Computed values

- Ba3CdSn2 (P-3m1): DFT (r2SCAN) calculated density 5.54 g/cm^3, energy above the convex hull of competing phases 110 meV per atom, atomisation energy per atom 2.89 eV per atom, DOS at the Fermi level 0.47 per eV per atom
- Cr2O4(OH)·H2O (P1): DFT (r2SCAN) calculated density 2.90 g/cm^3, atomisation energy per atom 4.41 eV per atom
- PbCuO3 (Cc): DFT (r2SCAN) calculated density 8.77 g/cm^3, energy above the convex hull of competing phases 56 meV per atom, atomisation energy per atom 3.88 eV per atom, DOS at the Fermi level 0.14 per eV per atom
- Ruddlesden–Popper KEuTiO4 (P4/nmm): DFT (r2SCAN) calculated density 5.27 g/cm^3, atomisation energy per atom 5.73 eV per atom
- MgV2O6 (C2/m): DFT-PBE calculated density 2.71 g/cm^3, energy above the convex hull of competing phases -12 meV per atom, atomisation energy per atom 5.92 eV per atom
- alpha-AgVO3: r2SCAN+rVV10 calculated density 5.06 g/cm^3, energy above the convex hull of competing phases 24 meV per atom, atomisation energy per atom 5.19 eV per atom; vs measured: AgVO3 (orthorhombic): density 5200 kg/m³
- Ti4NiCd (P4/mmm): DFT-PBE calculated density 6.03 g/cm^3, energy above the convex hull of competing phases 9 meV per atom, atomisation energy per atom 4.62 eV per atom, DOS at the Fermi level 1.02 per eV per atom
- CaPt(CN)2 (C2/m): DFT-PBEsol calculated density 4.73 g/cm^3
- Na2Rh3CuB4 (C222): DFT (r2SCAN) calculated density 5.58 g/cm^3, energy above the convex hull of competing phases 115 meV per atom, atomisation energy per atom 4.87 eV per atom, DOS at the Fermi level 0.27 per eV per atom
- PrCuS2 (P21/c): DFT (r2SCAN) calculated density 5.50 g/cm^3, energy above the convex hull of competing phases -33 meV per atom
- Rb4BaU3O12 (R-3m): r2SCAN+rVV10 calculated density 6.61 g/cm^3, energy above the convex hull of competing phases 22 meV per atom, atomisation energy per atom 5.92 eV per atom
- BaCu8P4 (I4/m): DFT (r2SCAN) calculated density 6.48 g/cm^3, energy above the convex hull of competing phases -33 meV per atom, atomisation energy per atom 3.95 eV per atom, DOS at the Fermi level 0.29 per eV per atom
- IrSiSb (P213): DFT-PBE calculated density 9.38 g/cm^3, energy above the convex hull of competing phases 195 meV per atom, atomisation energy per atom 5.17 eV per atom, DOS at the Fermi level 0.13 per eV per atom
- LuBi(BO3)2 (P312): DFT (r2SCAN) calculated density 6.82 g/cm^3, atomisation energy per atom 6.23 eV per atom
- Li5Yb2Bi2As (I4mm): r2SCAN+rVV10 calculated density 6.96 g/cm^3, energy above the convex hull of competing phases 43 meV per atom, DOS at the Fermi level 0.08 per eV per atom
- RaSr2Bi2 (P-3m1): r2SCAN+rVV10 calculated density 5.96 g/cm^3, energy above the convex hull of competing phases -2 meV per atom, atomisation energy per atom 3.22 eV per atom
- Ba2PbCl6 (P-62m): r2SCAN+rVV10 calculated density 4.70 g/cm^3, energy above the convex hull of competing phases 4 meV per atom, atomisation energy per atom 4.22 eV per atom
- Nb3B2 (P4/mbm): DFT (r2SCAN) calculated density 7.86 g/cm^3, atomisation energy per atom 7.05 eV per atom, DOS at the Fermi level 0.27 per eV per atom; vs measured: density 8 g/cm³ (X-ray)
- CaCoN (P21/c): DFT (r2SCAN) calculated density 4.59 g/cm^3, energy above the convex hull of competing phases 322 meV per atom, atomisation energy per atom 4.25 eV per atom, DOS at the Fermi level 0.09 per eV per atom
- TiNbSn (P63/mmc): DFT (r2SCAN) calculated density 7.59 g/cm^3, atomisation energy per atom 4.93 eV per atom, DOS at the Fermi level 0.60 per eV per atom
- CeScS2 (P-3m1): DFT-PBE calculated density 4.96 g/cm^3, energy above the convex hull of competing phases 122 meV per atom, atomisation energy per atom 5.50 eV per atom, DOS at the Fermi level 1.39 per eV per atom
- MnRhIr (P4mm): DFT (r2SCAN) calculated density 14.18 g/cm^3, energy above the convex hull of competing phases 21 meV per atom, atomisation energy per atom 5.56 eV per atom, DOS at the Fermi level 0.81 per eV per atom
- K2TiOS2 (Cc): DFT-PBE calculated density 2.44 g/cm^3, energy above the convex hull of competing phases 50 meV per atom, atomisation energy per atom 4.46 eV per atom
- GdHg2F8 (I-42m): DFT (r2SCAN) calculated density 7.14 g/cm^3, atomisation energy per atom 3.53 eV per atom, DOS at the Fermi level 0.63 per eV per atom